C6H12CaMnO12 in C2/c | r2SCAN+U+rVV10 | ⟨q_Bader⟩(Ca): 1.66 e | ⟨q_Bader⟩(Mn): 1.62 e | ⟨q_Bader⟩(H): 0.45 e | ⟨q_Bader⟩(C): 1.12 e | ⟨q_Bader⟩(O): -1.29 e
Tl4SBrF in P21/m | r2SCAN+rVV10 | ⟨q_Bader⟩(Tl): 0.62 e | ⟨q_Bader⟩(S): -1.00 e | ⟨q_Bader⟩(Br): -0.68 e | ⟨q_Bader⟩(F): -0.79 e
C15H9F5N2O2SSe in P-1 | r2SCAN+rVV10 | ⟨q_Bader⟩(C): 0.05 e | ⟨q_Bader⟩(H): 0.10 e | ⟨q_Bader⟩(O): -0.50 e | ⟨q_Bader⟩(N): -0.46 e | ⟨q_Bader⟩(Se): 0.46 e | ⟨q_Bader⟩(S): 3.28 e
Ni-Pd-Pt compound Ni14PdPt in Amm2 | DFT (r2SCAN) | ⟨q_Bader⟩(Ni): 0.07 e | ⟨q_Bader⟩(Pd): -0.29 e | ⟨q_Bader⟩(Pt): -0.63 e
KSc(CO3)2 in R-3 | DFT (r2SCAN) | ⟨q_Bader⟩(K): 0.89 e | ⟨q_Bader⟩(Sc): 2.21 e | ⟨q_Bader⟩(C): 2.40 e | ⟨q_Bader⟩(O): -1.32 e
In-Sn compound InSn in P4/mmm | DFT (r2SCAN) | ⟨q_Bader⟩(In): 0.08 e | ⟨q_Bader⟩(Sn): -0.08 e
Ge2P2S6 in P21/c | DFT (r2SCAN) | ⟨q_Bader⟩(Ge): 0.94 e | ⟨q_Bader⟩(P): 1.26 e | ⟨q_Bader⟩(S): -0.73 e
Ta2Te2Se in C2/m | r2SCAN+rVV10 | ⟨q_Bader⟩(Ta): 0.98 e | ⟨q_Bader⟩(Te): -0.56 e | ⟨q_Bader⟩(Se): -0.84 e
Sc3CSb in Pm-3m | DFT (r2SCAN) | ⟨q_Bader⟩(Sc): 1.49 e | ⟨q_Bader⟩(C): -2.38 e | ⟨q_Bader⟩(Sb): -2.10 e
K3As in P63/mmc | r2SCAN+rVV10 | ⟨q_Bader⟩(K): 0.69 e | ⟨q_Bader⟩(As): -2.08 e
melilite-type Ba2CoSi2O7 | r2SCAN+U | ⟨q_Bader⟩(Ba): 1.64 e | ⟨q_Bader⟩(Co): 1.39 e | ⟨q_Bader⟩(Si): 3.30 e | ⟨q_Bader⟩(O): -1.61 e
Co-Ni-Al compound CoNi6Al in P4/mmm | DFT (r2SCAN) | ⟨q_Bader⟩(Co): 0.25 e | ⟨q_Bader⟩(Ni): -0.38 e | ⟨q_Bader⟩(Al): 2.05 e
Y2Ag7Al3 in P2/m | DFT (r2SCAN) | ⟨q_Bader⟩(Y): 1.75 e | ⟨q_Bader⟩(Ag): -0.85 e | ⟨q_Bader⟩(Al): 0.82 e
hafnium zirconium bismuth arsenide HfZrBiAs in P-6m2 | DFT (r2SCAN) | ⟨q_Bader⟩(Hf): 1.57 e | ⟨q_Bader⟩(Zr): 1.50 e | ⟨q_Bader⟩(Bi): -1.23 e | ⟨q_Bader⟩(As): -1.85 e
Mg2AgAu in P4/mmm | DFT (r2SCAN) | ⟨q_Bader⟩(Mg): 1.59 e | ⟨q_Bader⟩(Ag): -1.36 e | ⟨q_Bader⟩(Au): -1.82 e
Ba-Sr-Ag compound Ba2SrAg in P4mm | DFT (r2SCAN) | ⟨q_Bader⟩(Ba): 0.44 e | ⟨q_Bader⟩(Sr): 0.72 e | ⟨q_Bader⟩(Ag): -1.60 e
Ni-Zn-Al compound NiZn2Al in Pmmn | DFT (r2SCAN) | ⟨q_Bader⟩(Ni): -0.99 e | ⟨q_Bader⟩(Zn): -0.23 e | ⟨q_Bader⟩(Al): 1.45 e
barium palladium antimonide Ba2Pd6Sb in C2/m | DFT (r2SCAN) | ⟨q_Bader⟩(Ba): 1.23 e | ⟨q_Bader⟩(Pd): -0.43 e | ⟨q_Bader⟩(Sb): 0.13 e
W-Fe-Ni compound WFe4Ni in F-43m | DFT (r2SCAN) | ⟨q_Bader⟩(W): 0.48 e | ⟨q_Bader⟩(Fe): -0.08 e | ⟨q_Bader⟩(Ni): -0.17 e
chromium ruthenium oxide CrRuO4 in I41md | r2SCAN+U | ⟨q_Bader⟩(Cr): 1.97 e | ⟨q_Bader⟩(Ru): 2.11 e | ⟨q_Bader⟩(O): -1.02 e
lithium hafnate in C2/c | DFT (r2SCAN) | ⟨q_Bader⟩(Li): 0.90 e | ⟨q_Bader⟩(Hf): 2.65 e | ⟨q_Bader⟩(O): -1.48 e
Hf-Pd-Pt compound HfPdPt2 in P4/mmm | DFT (r2SCAN) | ⟨q_Bader⟩(Hf): 1.97 e | ⟨q_Bader⟩(Pd): -0.36 e | ⟨q_Bader⟩(Pt): -0.80 e
C14H12ClN5 in P-1 | r2SCAN+rVV10 | ⟨q_Bader⟩(C): 0.31 e | ⟨q_Bader⟩(H): 0.20 e | ⟨q_Bader⟩(N): -1.30 e | ⟨q_Bader⟩(Cl): -0.26 e
BaAl2GeS6 in P1 | DFT (r2SCAN) | ⟨q_Bader⟩(Ba): 1.60 e | ⟨q_Bader⟩(Al): 2.34 e | ⟨q_Bader⟩(Ge): 1.42 e | ⟨q_Bader⟩(S): -1.28 e
Sr-Cu-Au compound SrCu4Au8 in I4/mmm | DFT (r2SCAN) | ⟨q_Bader⟩(Sr): 1.46 e | ⟨q_Bader⟩(Cu): 0.29 e | ⟨q_Bader⟩(Au): -0.33 e
Cs2WOF5 in I4mm | r2SCAN+U | ⟨q_Bader⟩(Cs): 0.94 e | ⟨q_Bader⟩(W): 2.97 e | ⟨q_Bader⟩(O): -1.04 e | ⟨q_Bader⟩(F): -0.76 e
palladium rhodium vanadium sulfide PdRhVS4 in Imma | DFT (r2SCAN) | ⟨q_Bader⟩(Pd): 0.35 e | ⟨q_Bader⟩(Rh): 0.60 e | ⟨q_Bader⟩(V): 1.54 e | ⟨q_Bader⟩(S): -0.62 e
C11H16BrN in P21 | r2SCAN+rVV10 | ⟨q_Bader⟩(C): 0.04 e | ⟨q_Bader⟩(H): 0.09 e | ⟨q_Bader⟩(N): -1.04 e | ⟨q_Bader⟩(Br): -0.75 e
C5H5N5O5 in C2/c | r2SCAN+rVV10 | ⟨q_Bader⟩(C): 0.62 e | ⟨q_Bader⟩(H): 0.46 e | ⟨q_Bader⟩(O): -0.54 e | ⟨q_Bader⟩(N): -0.53 e
barium indium gallium germanide Ba2In3Ga4Ge in P-4m2 | DFT (r2SCAN) | ⟨q_Bader⟩(Ba): 1.26 e | ⟨q_Bader⟩(In): -0.21 e | ⟨q_Bader⟩(Ga): -0.33 e | ⟨q_Bader⟩(Ge): -0.56 e
Sc-Ag-Al compound ScAgAl2 in Pnma | DFT (r2SCAN) | ⟨q_Bader⟩(Sc): 1.47 e | ⟨q_Bader⟩(Ag): -1.51 e | ⟨q_Bader⟩(Al): 0.02 e
Ba-Au-In compound Ba2AuIn7 in P-4m2 | DFT (r2SCAN) | ⟨q_Bader⟩(Ba): 1.28 e | ⟨q_Bader⟩(Au): -0.99 e | ⟨q_Bader⟩(In): -0.22 e